At the r²SCAN+rVV10 with HSE06 band edges level, Fm-3m Al(110) on Ia-3 La2O3(110) (remark: this method failed a lab check: a barrier's change between two metals on one substrate) shows a Schottky barrier height for electrons of 0.419 eV and a Schottky barrier height for holes of 4.49 eV.